Computed values

[r²SCAN+rVV10] neodymium tritelluride in Cmcm, orthorhombic: elastic constant (C11) = 102 GPa, elastic constant (C12) = 13.6 GPa, elastic constant (C13) = 62.8 GPa, elastic constant (C22) = 57.1 GPa, elastic constant (C23) = 13.2 GPa, elastic constant (C33) = 103 GPa
[r²SCAN] PdCu2Sn4 in R-3m: elastic constant (C11) = 124 GPa, elastic constant (C12) = 77.1 GPa, elastic constant (C13) = 59.2 GPa, elastic constant (C33) = 141 GPa, elastic constant (C44) = 37.5 GPa, elastic constant (C14) = -1.4 GPa
[r²SCAN+U] MnP2O7 in P21/c: elastic constant (C11) = 145 GPa, elastic constant (C12) = 49.2 GPa, elastic constant (C13) = 62.9 GPa, elastic constant (C22) = 136 GPa, elastic constant (C23) = 68.6 GPa, elastic constant (C33) = 204 GPa
[r²SCAN+rVV10] C28H34N4O2 in P-1, triclinic: elastic constant (C44) = 12.9 GPa, elastic constant (C55) = 6.7 GPa, elastic constant (C66) = 5.8 GPa, elastic constant (C14) = 1.3 GPa, elastic constant (C15) = 2.1 GPa, elastic constant (C16) = -1.2 GPa
[r²SCAN] SrPt2O4 (strontium platinum oxide) in I41/a, tetragonal: elastic constant (C16) = 21.8 GPa
[r²SCAN] CaSn2O2(PO4)2 in Fddd, orthorhombic: elastic constant (C11) = 234 GPa, elastic constant (C12) = 99.4 GPa, elastic constant (C13) = 90.6 GPa, elastic constant (C22) = 196 GPa, elastic constant (C23) = 70.3 GPa, elastic constant (C33) = 190 GPa
[r²SCAN] NiRu5 intermetallic in Amm2, orthorhombic: elastic constant (C44) = 172 GPa, elastic constant (C55) = 131 GPa, elastic constant (C66) = 143 GPa
[r²SCAN] Sr2EuCu2RuO8 in P4/mmm, tetragonal: elastic constant (C11) = 318 GPa, elastic constant (C12) = 126 GPa, elastic constant (C13) = 78.4 GPa, elastic constant (C33) = 189 GPa, elastic constant (C44) = 52.1 GPa, elastic constant (C66) = 99.7 GPa
[r²SCAN] Y7Ir2Se2 (yttrium iridium selenide) in Imm2, orthorhombic: elastic constant (C11) = 131 GPa, elastic constant (C12) = 56.7 GPa, elastic constant (C13) = 57.5 GPa, elastic constant (C22) = 123 GPa, elastic constant (C23) = 44.8 GPa, elastic constant (C33) = 92.3 GPa
[r²SCAN+U] CuMn2Fe3(PO4)6 in P1, triclinic: elastic constant (C11) = 175 GPa, elastic constant (C12) = 97.5 GPa, elastic constant (C13) = 67.9 GPa, elastic constant (C22) = 217 GPa, elastic constant (C23) = 82.0 GPa, elastic constant (C33) = 162 GPa
[r²SCAN] BaPd2AsP in I4/mmm, tetragonal: elastic constant (C11) = 141 GPa, elastic constant (C12) = 52.8 GPa, elastic constant (C13) = 42.8 GPa, elastic constant (C33) = 106 GPa, elastic constant (C44) = 46.4 GPa, elastic constant (C66) = 30.2 GPa
[r²SCAN] MgZn2-type DyTc2 (remark: elastically unstable): elastic constant (C11) = 187 GPa, elastic constant (C12) = 194 GPa, elastic constant (C13) = 149 GPa, elastic constant (C33) = 233 GPa, elastic constant (C44) = 4.0 GPa
[r²SCAN] Ca2Au intermetallic in Pnma, orthorhombic: elastic constant (C44) = 15.2 GPa, elastic constant (C55) = 11.8 GPa, elastic constant (C66) = 19.5 GPa
[r²SCAN+U] FeAl4O7 (iron aluminum oxide) in Cmcm, orthorhombic (remark: elastically unstable): elastic constant (C44) = 55.3 GPa, elastic constant (C55) = -6.5 GPa, elastic constant (C66) = 48.2 GPa
[r²SCAN] Rb3PdF5 in P4/mbm: elastic constant (C11) = 39.6 GPa, elastic constant (C12) = 17.0 GPa, elastic constant (C13) = 22.8 GPa, elastic constant (C33) = 51.4 GPa, elastic constant (C44) = 4.7 GPa, elastic constant (C66) = 17.6 GPa
[r²SCAN+rVV10] Ba2GaTe4 (barium gallium telluride) in P21/m, monoclinic: elastic constant (C46) = -0.3 GPa